Calculated properties

Formula & System & Theory & Remark & Result \\
\hline
a single Ag adatom on Al(111) under 3% of biaxial tension & - & r²SCAN+rVV10 & - & distance to the nearest Al atom (at the easiest hop's saddle) 2.50 Å; height above the clean surface's outermost atom (at the easiest hop's saddle) 1.80 Å; Bader charge (at the easiest hop's saddle) -0.94 e; magnitude of its Hirshfeld spin moment (at the easiest hop's saddle) 0.00 μB \\
amorphous InGaO_x (In/Ga = 1/1) & O atom (bonded to 3 In and 1 Ga; 2.92 Å from the defect) at interstitial H (charge -1; as H on metal; nearest metals Ga at 1.8 Å, In at 2.1 Å, In at 2.3 Å, In at 3.0 Å and Ga at 3.3 Å) & LAK on r²SCAN geometries & such values missed their lab check; a learned potential made the glass; usually not the lowest form at this charge & quadrupole coupling C_Q of ¹⁷O 1.92 MHz \\